| formula | system | functional | remark | QTAIM charge of the reacting Cu atom at the transition state [e] | QTAIM charge of the reacting Hf atom at the transition state [e] | QTAIM charge of the reacting N atom at the transition state [e] |
|---|---|---|---|---|---|---|
| clean copper (111) surface | reaction HfCp(NMe2)3 → Hf(C5H5)(NMe2)2* + NMe2* (HfCp(NMe2)3 = (cyclopentadienyl)tris(dimethylamido)hafnium) at a full inhibitor layer of isopropanol (bound by iPrOH → C3H7O* + ½ H2; 3.4 per nm²), less one molecule per cell,, 1.48 nm² cell | r2SCAN+rVV10 | the inhibitors move aside, over an unknown barrier | 0.22 | 2.24 | -1.10 |